BEEF-vdW predicts that GdYO₂F₂ (C2/m) (remark: doubtful: it includes the strain energy of another functional's geometry) has a GdOF–YOF mixing energy (R3̄m endmembers as reference) of 2.118 meV/atom.

r2SCAN0 gives Sr₂ZnO₃ (Immm) a calculated direct band gap of 3.450 eV.

r2SCAN+D3(BJ)-ATM predicts that Ag₂CaO₄ (I4₁/a) (remark: doubtful: it includes the strain energy of another functional's geometry) has an E_form of -1.14 eV per atom.

DFT (PBEsol) predicts that ordered ZnS₀.₂₅Se₀.₇₅ (Cm) has a calculated direct band gap of 1.354 eV.